[DFT-PBEsol] hydroxylated (101) face of α-cristobalite SiO2 with 4.9 OH nm⁻² present as single silanols, band of the umbrella of SiH3 bonded to O (mixed with the Si-O stretch of O bonded to Hf and Si; antisymmetric Hf-O stretch of O bonded to Hf and Si; the higher in wavenumber of 2 such; one mode per cell) at the reacting site after the step Hf-O-H* + SiH3(NiPr2) → Hf-O-SiH3* + HNiPr2 (earlier: HfCl4 binds at O-H and loses Cl as HCl, then H2O replaces the grafted group's Cl with OH, releasing HCl (three times)), 1.6 nm² cell (remark: not checked against measurements; the product may have lower forms): IIR per cell (E ⊥ surface) = 490 km/mol
[DFT-PBEsol] (2×1) reconstruction of clean Si(001), band of the umbrella of GeH3 bonded to Si (one mode per cell) at the reacting site after the step GeH4(g) → GeH3* + H* (at the two atoms of one dimer (bare Si and bare Si)), 2.4 nm² cell (remark: not checked against measurements; the product may have lower forms): IIR per cell (E ⊥ surface) = 90 km/mol
[r²SCAN+rVV10] bare monoclinic HfO2 (-111) slab, band of the Hf-Cl stretch of Cl bonded to Hf (one mode per cell) at the reacting site after the step HfCl4 → HfCl3* + Cl*, 1.3 nm² cell (remark: not checked against measurements; the product may have lower forms): IIR per cell (E ⊥ surface) = 34 km/mol
[rev-vdW-DF2] β-phase Si3N4 (0001) surface with areal densities of 6.0 NH2/nm² and 6.0 NH/nm², band of the scissor of NH2 bonded to Si (6 modes per cell) at the reacting site after the step N-MoF5* + N2H4 → N-MoF4(NHNH2)* + HF (earlier: MoF6 binds at N-H and loses F as HF; one surface proton had also moved), 1.5 nm² cell (remark: not checked against measurements; the product may have lower forms): IIR per cell (E ⊥ surface) = 110 km/mol
[DFT-PBEsol] Ge(100)-(2×1), with one OH and one H on each dimer, and every OH on the same side of the row, band of the Ge-O stretch of OH bonded to Ge (one mode per cell) at the reacting site after the step O-H* + Hf(NMe2)4 → O-Hf(NMe2)3* + HNMe2, 1.3 nm² cell (remark: not checked against measurements; the product may have lower forms): IIR per cell (E ⊥ surface) = 11 km/mol
[rev-vdW-DF2] GaN(0001) with a full mixed monolayer on the first-layer Ga atoms (75% OH, 25% H2O), band of the scissor of OH2 bonded to Ga (the higher in wavenumber of 2 such; one mode per cell), 1.0 nm² cell (remark: not checked against measurements; the slab has an unscreened polarization field): IIR per cell (E ⊥ surface) = 6.9 km/mol